First-principles data

Task: estimate the HSE06 result for SrAl2Sb2O7 (space group R32).
Answer: calculated lowest direct bandgap 4.70 eV, calculated band gap including spin-orbit coupling 4.37 eV and calculated direct gap Eg,dir with spin-orbit coupling included 4.69 eV

Task: estimate the HSE06 result for matlockite-type CaIF (space group P4/nmm).
Answer: calculated lowest direct bandgap 5.36 eV, calculated band gap including spin-orbit coupling 5.00 eV and calculated direct gap Eg,dir with spin-orbit coupling included 5.00 eV

Q: What does HSE06 give for Sb2TeS2 (space group C2/m)?
A: The calculated lowest direct bandgap is 0.92 eV, the calculated band gap including spin-orbit coupling is 0.72 eV and the calculated direct gap Eg,dir with spin-orbit coupling included is 0.75 eV.

Task: estimate the HSE06 result for double perovskite NaBa2IO6.
Answer: calculated lowest direct bandgap 4.39 eV, calculated band gap including spin-orbit coupling 4.39 eV and calculated direct gap Eg,dir with spin-orbit coupling included 4.39 eV

Q: What does r2SCAN give for Y2ZnRhO6 (space group P21/c)?
A: The calculated lowest direct bandgap is 0.29 eV.

Q: What does HSE06 give for MgNpO4 (space group Cmmm)?
A: The calculated lowest direct bandgap is 3.22 eV.

Task: estimate the GW (G0W0@r2SCAN) result for Ti2Si2O7 (space group C2/m).
Answer: calculated lowest direct bandgap 3.14 eV, calculated band gap including spin-orbit coupling 3.10 eV, quasiparticle residue at the top of the valence band 0.71 and quasi-particle pole strength at the conduction band bottom 0.72

Task: estimate the HSE06 result for K2PrIO6 (space group Fm-3m) (remark: 4f levels left out).
Answer: calculated lowest direct bandgap 4.26 eV, calculated band gap including spin-orbit coupling 4.23 eV and calculated direct gap Eg,dir with spin-orbit coupling included 4.26 eV

Q: What does HSE06 give for Ag2SnTe2S (space group Cmc21)?
A: The calculated lowest direct bandgap is 0.66 eV, the calculated band gap including spin-orbit coupling is 0.52 eV and the calculated direct gap Eg,dir with spin-orbit coupling included is 0.54 eV.

Task: estimate the HSE06 result for Sn5O(PO4)6 (space group R-3).
Answer: calculated lowest direct bandgap 4.71 eV, calculated band gap including spin-orbit coupling 4.71 eV and calculated direct gap Eg,dir with spin-orbit coupling included 4.71 eV

Q: What does HSE06 give for ordered Hg0.5Zn0.5Te (space group P-4m2)?
A: The calculated lowest direct bandgap is 0.97 eV, the calculated band gap including spin-orbit coupling is 0.67 eV and the calculated direct gap Eg,dir with spin-orbit coupling included is 0.67 eV.

Task: estimate the HSE06 result for potassium hexachlorotantalate(IV) (space group I4/mmm).
Answer: calculated lowest direct bandgap 1.37 eV